| compound | space group | theory | hole eff. mass (directional harmonic avg.) [mₑ] |
|---|---|---|---|
| Pb2 Se3 Sr1 | Immm | mTASK | 0.262 |